Simulation summary

Calculations on a free-standing 0.45 nm thick (101) film of Al3Hf in I4/mmm (D022 structure, 5 atomic layers, both faces Al-terminated and cut 0.90 Å above the next Al layer) with RPBE on rescaled r2SCAN geometries (remark: this method missed its lab check on elements' work functions) yield a work function of 3.93 eV.